Q: What does r²SCAN give for rocksaline MgMoN2?
A: The static relative permittivity is 15.2.

Task: estimate the r²SCAN result for CaIn2O4 (Fd-3m).
Answer: static relative permittivity 9.3